We ran r2SCAN+rVV10 on tetragonal AsBr5Cs2 [No. 107] and found that its electron mass (in the ab plane) is 0.72 m_e and its electron mass (along c) is 1.1 m_e.
When trigonal BaCo2P2 [No. 154] is calculated with DFT-r2SCAN, the electron density of states mass is 3.5 m_e, the effective density of conduction states at 300 K is 1.6e+20 per cm³, the distance to the next conduction band is 0.00 eV, the hole mass is 1.2 m_e, the hole density of states mass is 4.1 m_e and the effective density of valence states at 300 K is 2.1e+20 per cm³.